Calculated properties

| compound | space group | case | functional | result |
|---|---|---|---|---|
| Ba2ThTiO6 | Fm-3m | - | HSE06 | net magnetic moment μ 0.00 Bohr magnetons per atom |
| Fe3GeH | Pm-3m | - | PBE | V/N 9.8 A^3/atom |
| LiMnVO4 | Cmcm | element: Mn | PBEsol+U+V (U and V by linear response) | largest atomic magnetic moment from PBEsol+U+V 4.22 Bohr magnetons |
| SrLaTaO5 | C2 | - | r2SCAN+rVV10 | E_form -3.51 eV/atom |
| FeRuF6 | P-1 | - | r2SCAN+rVV10 | net magnetic moment μ 0.00 Bohr magnetons per atom |
| KMnH3 | Cmcm | - | r²SCAN | largest local moment 3.31 Bohr magnetons; volume magnetization μ0M 0.00 T; energy by which FM order is favored over the best competing order -179 meV per magnetic atom |
| CaCuSi | P63/mmc | - | r²SCAN | magnitude of the spin polarisation of the Fermi-level density of states 46 %; energy by which FM order is favored over the best competing order 3 meV per magnetic atom |
| natisite-type Li2VSiO5 | - | - | r²SCAN | calculated bandgap 1.49 eV |